Simulation summary

r²SCAN+rVV10 shifted to the HSE06 gap predicts that LiMg2InTe4 (I-42m) has a computed onset above band gap of 0.05 eV, an onset of direct absorption at 10 per μm of 3.08 eV, a direct absorption at 589 nm of 0.00 per μm and an efficiency of an ideal solar cell 0.5 μm thick by direct absorption of 8.3 %.